DFT results

1L-MoSi2N4/1L-PtSSe | r²SCAN+rVV10 with HSE06 band edges | CBO (MoSi2N4 relative to PtSSe) 0.279 eV
P-4m2 Ga2AsP (100) [zincblende (110)]/P-4m2 Si3Ge (112) [diamond structure (110)] heterostructure, fit 2 | r²SCAN+rVV10 with dielectric-dependent hybrid r²SCAN band edges (remark: not checked against measurements) | VBO (Ga2AsP relative to Si3Ge) -0.38 eV | CBO (Ga2AsP relative to Si3Ge) 0.67 eV
I-42d CuInS2 (110)/Fd-3m Ge (110) heterostructure | r²SCAN+rVV10 (remark: not checked against measurements) | VBO (CuInS2 relative to Ge) -0.58 eV | CBO (CuInS2 relative to Ge) -0.59 eV
amorphous Lu0.7Zr0.3O1.65/4H-SiC gate stack | dielectric-dependent PBE0 (remark: a learned potential made the glass) | computed forbidden gap width of the dielectric 5.822 eV